Simulation summary

amorphous oxide with a metal composition of In:Ga:Zn = 2:1:1, Zn atom (bonded to 4 O; 3.88 Å from the defect) at an O vacancy with one H 2.1 Å away (charge -1; as H on metal; the missing O was bonded to 2 In and 1 Ga; the metals nearest to the vacant site are Ga at 1.5 Å, In at 1.7 Å, In at 2.3 Å, Ga at 3.8 Å and In at 3.9 Å) by r2SCAN (remark: such values missed their lab check; a learned potential made the glass; metals trap two of the electrons, and in HSE06 such forms are almost never as stable as charge +1) -> ⁶⁷Zn quadrupole coupling C_Q (eQV_zz/h) 15.1 MHz, quadrupolar asymmetry parameter ηQ 0.87
partially F-terminated AlN(0001) (three F to every four top Al atoms), C atom (in C2H6In; bonded to 3 H and In, and to Al of the surface) of reacted InMe3 (split into C2H6In (on Al and F) and CH3 (on Al)), θ = 1.00 nm⁻² by PBEsol ΔSCF on r2SCAN+rVV10 geometries (remark: not checked against measurements; the slab has an unscreened polarization field; other products may be lower) -> ΔBE(C 1s) vs. C bonded to 3 H and In in InMe3(g) 1.07 eV
a-In-Ga-O (cation ratio In:Ga = 1:2), Ga atom (with a share of the trapped electrons; neighbours O at 1.85, 1.86 and 2.00 Å; nearest metal In at 2.79 Å; 1.47 Å from the defect) at an O vacancy (charge 0; the missing O was bonded to 2 In and 1 Ga; nearest metals Ga at 1.5 Å, In at 1.8 Å, In at 2.3 Å, Ga at 3.4 Å and Ga at 3.4 Å) by r2SCAN (remark: not checked against measurements; a learned potential made the glass; with the core hole its sign may differ) -> initial-state contribution to the Ga 1s binding energy shift from the average over Ga atoms in the defect-free film 0.16 eV, ΔEB(Ga 1s, initial state) with respect to the same site in the defect-free cell 0.53 eV
hydroxylated wurtzite ZnO(0001) with 5.6 bridging OH/nm², reaction OH* + tBuOH → OtBu* + H2O (surface group's replacement), A = 1.08 nm² per surface cell by RPBE//r2SCAN+rVV10 (remark: not checked against measurements; the polar slab has an unscreened field; the product isn't quite the equation's) -> reaction energy from separated reactants to separated products 0.61 eV, reaction energy ΔE, separated reactants → adsorbed products (before desorption) -0.10 eV, desorption energy of the gaseous product 0.71 eV
decomposition of chemisorbed or physisorbed Hf(NH)Br4 to surface-bound Hf(NH)Br3 and Br on Hf/N-terminated HfN(100) by harmonic transition-state theory on optB88-vdW//rev-vdW-DF2 (remark: the same calculation in rev-vdW-DF2 missed its lab check on barriers) -> lg(k_fwd/s⁻¹) at 200 °C 8.5, lg(k_fwd/s⁻¹) at 300 °C 9.2, lg(k_fwd/s⁻¹) at 400 °C 9.6, log10(k_rev/s⁻¹) at 300 °C, per site at unit coverages 3.1
a-In-Ga-O (cation ratio In:Ga = 1:5), Ga atom (bonded to 4 O; 3.63 Å from the defect) at an O vacancy (charge 0; the missing O was bonded to 3 Ga; nearest metals Ga at 1.4 Å, Ga at 1.7 Å, Ga at 2.1 Å, Ga at 3.1 Å and Ga at 3.6 Å) by r2SCAN (remark: not checked against measurements; a learned potential made the glass; with the core hole its sign may differ) -> initial-state contribution to the Ga 1s binding energy shift from the average over Ga atoms in the defect-free film 0.15 eV, ΔEB(Ga 1s, initial state) with respect to the same site in the defect-free cell 0.00 eV
CH3CH2I* on Rh(111) at an EtCp precoverage of 1.9 nm⁻², in-plane cell area 1.57 nm² by r2SCAN+rVV10//rev-vdW-DF2 (remark: the same calculation in rev-vdW-DF2 missed its lab check on clean surfaces; the slab's lower magnetic state isn't used; the clean surface's cell may differ in width) -> adsorption energy relative to that on the clean surface (positive = destabilized) 0.29 eV
hydroxylated (0001) surface of hexagonal La2O3 with 10.0 OH groups per nm², surface O atom (bonded to H and 2 La; accepting an H bond from O; 0.2 Å above the adsorbate-free surface's top heavy atom) beside the adsorbed product of the step O-Ta(NMe2)4* + H2O → O-Ta(NMe2)3(OH)* + HNMe2 (earlier: Ta(NMe2)5 binds at O-H and loses NMe2 as HNMe2), θ = 0.83 nm⁻² by HSE06 ΔSCF on r2SCAN+rVV10 geometries (remark: its lab check passed, but had no case like this; one of several forms of this termination; the surface is metastable, as it has a lower form; the substrate's O line converged slowly; the product may have lower forms; a little less sure, as it converged slowly) -> O 1s chemical shift referenced to the substrate's own O 1s line 2.40 eV
the gas-phase oxidative addition W(CO)5 + HF → WHF(CO)5 by r2SCAN-D4//ωB97X-D3(BJ) (remark: the same calculation in ωB97M-V missed its lab check on activation energies) -> activation enthalpy ΔH‡ at 298 K for the singlet pathway from isolated reactants 43.5 kJ mol⁻¹
a-In-Zn-O (cation ratio In:Zn = 1:2), O atom (bonded to 3 In and 1 Zn; 2.97 Å from the defect) at interstitial H (charge -1; as H on metal; nearest metals Zn at 1.9 Å, In at 1.9 Å, Zn at 1.9 Å, Zn at 3.2 Å and Zn at 3.2 Å) by r2SCAN (remark: such values missed their lab check; a learned potential made the glass; usually not the lowest form at this charge; includes a lasting rearrangement of the glass) -> oxygen-17 quadrupolar coupling C_Q 3.51 MHz, quadrupolar asymmetry parameter ηQ 0.75
palladium silicide (Pd2Si) (P-62m), Cr diffusing by the vacancy mechanism, substituting for Pd, as a complex with a vacant Pd site by optB86b-vdW on r2SCAN geometries (remark: not checked against measurements; activation energies built on it missed their lab check) -> migration energy in the (001) plane 1.20 eV, upper bound on the barrier to 3D long-range migration, Em 1.35 eV, energy of the highest solute–vacancy exchange transition state above the lowest-energy solute–vacancy pair 1.15 eV
α-cristobalite SiO2(101) surface with 4.9 single silanol groups/nm², reaction OH* + AcOH → OAc* + H2O (surface group's replacement), in-plane supercell area of 1.63 nm² by transition-state theory on r2SCAN+rVV10 (remark: not checked against measurements) -> log10 of the gas-surface reaction rate per available site (s⁻¹) at a reactant partial pressure of 1 Torr and 200 °C -2.7, log10 of the gas-surface reaction rate per available site (s⁻¹) at a reactant partial pressure of 1 Torr and 300 °C -2.2, log10 of the gas-surface reaction rate per available site (s⁻¹) at a reactant partial pressure of 1 Torr and 400 °C -1.8, log10 of the first-order rate constant in s⁻¹ for barrier crossing from the adsorbed state at 100 °C -3.8, log10 of the first-order rate constant in s⁻¹ for barrier crossing from the adsorbed state at 200 °C -0.4, log10 of the first-order rate constant in s⁻¹ for barrier crossing from the adsorbed state at 300 °C 1.8
rhombohedral perovskite lanthanum aluminate, Ge_i migration, path: the lowest for long-range travel, charge 0 by HSE06 (remark: rough, as the host's stress is far from linear; depends on the cell's size; a rival form or path lies close; not checked against measurements) -> ΔVm (> 0 if the migration barrier rises under compression) 14.1 Å^3, biaxial strain sensitivity of the activation energy for migration, (001) plane, tension positive -332 meV/%, minimum strain derivative of the migration barrier over orientations, uniaxial stress along [100] (tensile strain positive) -181 meV/%, upper limit over orientations of the slope of hopping barrier versus tensile strain, uniaxial loading along [100] 49 meV/%
bixbyite indium oxide (Ia-3), Hf_In–Mg_In center, charge +1, spin 1/2, on the In site with 6 O at a mean 2.18 Å and the In site with 6 O at a mean 2.19 Å, about C1 symmetry, nucleus: In with 5 O at 2.09 to 2.19 Å, 2.58 Å from the atom with the most spin by DD-PBE0 on HSE06 geometries -> CQ(¹¹⁵In) 147 MHz, Voronoi atomic spin population ρ -0.005 electrons
MgZn7Se8 (F-43m), W_i defect, atomically ordered alloy, each species in equilibrium with its pure elemental phase by HSE06 (remark: a lower state may be missing; a hybrid suits this metal reservoir poorly; not checked against measurements) -> ΔHf (EF = E_VBM + Eg/2) 5.01 eV, q minimizing the formation energy E_f(q) at EF = Eg/2 above the VBM 2 e, formation energy (charge +3, Fermi level at VBM) 1.62 eV, formation energy (charge +2, Fermi level at VBM) 2.51 eV, formation energy (charge +1, Fermi level at VBM) 4.15 eV, formation energy (charge 0, Fermi level at VBM) 6.50 eV
reaction O2* → 2 O* on Ru(10-15) precovered with 0.6 cymene per nm², 1.69 nm² cell, cymene: p-cymene by optB88-vdW//rev-vdW-DF2 (remark: the same calculation in rev-vdW-DF2 missed its lab check on clean surfaces' barriers; an adsorbed state may be short-lived; it may split as it lands; the search may have missed a lower arrangement of the layer) -> barrier height from the adsorbed reactant to the transition state 0.09 eV
amorphous oxide with a metal composition of In:Ga:Zn = 5:1:3, Ga atom (bonded to 4 O; 3.08 Å from the defect) at an O vacancy holding one H (charge -1; as H on metal; the missing O was bonded to 4 In; nearest metals In at 1.8 Å, In at 1.9 Å, In at 2.1 Å, In at 2.8 Å and Ga at 3.7 Å) by r2SCAN (remark: not checked against measurements; a learned potential made the glass; it may ionize in a larger cell; metals trap two of the electrons, and in HSE06 such forms are almost never as stable as charge +1; without the cell's charged background, about 0.2 eV higher per unit of positive charge; with the core hole its sign may differ) -> initial-state contribution to the Ga 1s binding energy shift from the average over Ga atoms in the defect-free film -0.01 eV, ΔEB(Ga 1s, initial state) with respect to the same site in the defect-free cell -0.12 eV
interstitial H near the interface of HfO2 on In-terminated InAs(001), 1.8 Å into the InAs from interface 1, the upper cation-terminated (001) face of InAs against HfO2, bonded to 1 O at charge +1, bonded to 1 In at charge -1 by TASK (remark: one site in one model; a metastable level in HSE06; the same calculation in HSE06 missed its lab check) -> energy of the 0/-1 transition level relative to the valence-band edge of InAs 0.14 eV
gaseous Nb(OH)Cl4 by ωB97X-D3(BJ) -> dipole moment μ 1.62 D
reaction IrO(MeCp)* → Ir(MeCp)* + O* on Ir(100) by harmonic transition-state theory on r2SCAN+rVV10//rev-vdW-DF2 (remark: the same calculation in rev-vdW-DF2 missed its lab check on barriers; an adsorbate's ring lies on the surface, and has nearly left its metal) -> lg(k_fwd/s⁻¹) at 200 °C 6.9, lg(k_fwd/s⁻¹) at 300 °C 7.9, lg(k_fwd/s⁻¹) at 400 °C 8.6
cubic gallium arsenide, Zn_i defect, q = +1, S = 1/2, n_def = 1 × 10²⁰ cm⁻³, no scattering by free electrons or holes by r2SCAN + T-matrix and Boltzmann transport (remark: this method missed its lab check on dopants that give free carriers; the defect's scattering is probably a little low; leaves out scattering by the defect's spin or reorientation) -> average defect scattering rate of 0.5 THz phonons from the force-constant difference alone 0.018 ns⁻¹, average defect scattering rate of 1 THz phonons from the force-constant difference alone 0.31 ns⁻¹, average defect scattering rate of 1.5 THz phonons from the force-constant difference alone 3.3 ns⁻¹, average defect scattering rate of 2 THz phonons from the force-constant difference alone 34 ns⁻¹, average defect scattering rate of 3 THz phonons from the force-constant difference alone 26 ns⁻¹, average defect scattering rate of 4 THz phonons from the force-constant difference alone 61 ns⁻¹
an O vacancy with added H near the interface of monoclinic HfO2(001) on amorphous SiO2, 1.5 Å into the monoclinic HfO2 from interface 1 by HSE06 (remark: one site in one model; the defect moves or rebonds away from this site; the passivant doesn't stay bonded at the defect; its depth differs with its charge; not checked against measurements) -> binding energy (positive if bound) relative to interstitial H 4.7 Å into the monoclinic HfO2 (Fermi level at the VBM of monoclinic HfO2) 0.13 eV, binding energy (positive if bound) relative to interstitial H 4.7 Å into the monoclinic HfO2 (Fermi level at mid-gap of monoclinic HfO2) 0.13 eV
bare Si(100), with buckled dimers (p(2×2)), band of the antisymmetric Si-C stretch of CH3 bonded to Si (mixed with the rock of CH3 bonded to Si; 2 modes per cell) at the reacting site after the step SiMe3(NMe2) → SiMe3* + NMe2*, 1.2 nm² cell by r2SCAN+rVV10 (remark: the product may have lower forms) -> lowest harmonic normal-mode frequency within the band 684 1/cm, highest harmonic frequency in the band 698 1/cm
dissociation of adsorbed CO into C and O adatoms on the Al-terminated Ni2Al3(10-11) surface by r2SCAN+rVV10//rev-vdW-DF2 (remark: not checked against measurements) -> reaction energy for separately adsorbed reactants and products -2.65 eV